Crystal & Theory & Remark & Migration energy of the substitutional gallium–ruthenium vacancy complex along [4$\bar{5}$10] [eV] \\
\hline
Ga diffusion along the Σ7 (21-30)[0001] symmetric tilt grain boundary in hcp Ru & DFT-r2SCAN & this method missed its lab check & 2.62 \\